Calculated properties

Crystal; Space group; Case; Method; Remark; Result
ZrSiO4; I41/amd; vacancy of Zr, charge -3, spin 1/2, about Cs symmetry, nucleus: O with 1 Si at 1.61 Å and 2 Zr at 2.15 to 2.30 Å, 2.73 Å from the atom with the most spin, mean of 2 alike; HSE; "this charge is never the stable one; the state is in doubt"; "oxygen-17 hyperfine interaction tensor eigenvalue closest to zero 3.06 MHz; ¹⁷O principal hyperfine coupling constant (middle by magnitude) 3.25 MHz; ¹⁷O principal hyperfine coupling constant (largest in magnitude) -9.95 MHz; core correction A1c to the ¹⁷O Fermi-contact hyperfine coupling 3.38 MHz"
gaseous TeO; -; name: tellurium monoxide; binary-encounter-Bethe (BEB) theory on Hartree-Fock orbitals with an ωB97M-V threshold; not checked against measurements; "electron-impact ionisation rate coefficient for Maxwellian electrons at kT = 2 eV 2.9e-16 m³/s; electron-impact ionisation rate coefficient for Maxwellian electrons at kT = 3 eV 2e-15 m³/s; electron-impact ionisation rate coefficient for Maxwellian electrons at kT = 5 eV 1.1e-14 m³/s; electron-impact ionisation rate coefficient for Maxwellian electrons at kT = 10 eV 4.9e-14 m³/s"
isolated Ta atom on suspended single-layer h-BN containing a V_B, strained 6% biaxially in tension; -; at the transition state for crossing the sheet; r²SCAN+rVV10; -; "vertical distance from the sheet midplane 0.00 Å; electrons lost by Ta according to Bader charge analysis 1.62 e; atomic moment of tantalum by Hirshfeld analysis 0.00 Bohr magnetons; net magnetic moment (spin) 0 Bohr magnetons; shortest Ta-N distance 1.90 Å; sheet deformation energy 0.55 eV"
cleavage of hydrogen from surface-bound CH3CH2CH, with CH3CH2C and H both staying adsorbed, on tetragonal MoSi2(112) terminated by silicon; -; -; harmonic transition-state theory on rev-vdW-DF2; this method missed its lab check on barriers; "log₁₀ of the forward rate constant kf (s⁻¹) at 200 °C 6.7; log₁₀ of the forward rate constant kf (s⁻¹) at 300 °C 7.8; log₁₀ of the forward rate constant kf (s⁻¹) at 400 °C 8.6; log10 of the reverse rate coefficient in s⁻¹ per surface site at 300 °C, for unit coverages of the reacting species 4.1"
wurtzite GaN with Mg on 8.33% of the cation sites and Zr on 8.33% of the cation sites; -; (0001) film at -2% biaxial strain, one quasi-random Ga40Mg4Zr4N48 cell; r²SCAN+rVV10; -; "volume per cation 22.86 Å³; c/a 1.661; average internal structural parameter u 0.3743; average biaxial film stress σf (compressive negative) -8.2 GPa"
aluminum; -; substitutional In; RPBE; the same calculation in PBEsol missed its lab check; principal value of the isotropic elastic dipole tensor, P (positive = expansive) 5.2 eV
4H-silicon carbide; -; Be-for-C substitution, quasi-cubic C site, spin moment 1 μB in charge state -1 and 0 μB in charge state -2; HSE; "the same atoms are lower as another defect; such barriers missed their lab check, and real ones can be far lower"; "height of the crossing point above the initial-state minimum in the configuration coordinate diagram, electron capture at q = -1 0.16 eV; ΔEb for e⁻ capture (Marcus), initial charge state -1 0.15 eV; activation barrier for capture of a hole at charge -2, Marcus model 1.96 eV"
polar orthorhombic (Pca21) HfO2 with Zr on 25% of the cation sites; -; stress-free, one quasi-random Hf24Zr8O64 cell; HSE; -; "mean static dielectric constant at fixed strain 21.7; κ along the long axis a (static, fixed strain) 19.0; κ along b (static, fixed strain) 23.6; static k value along the polar c axis at fixed strain 22.5"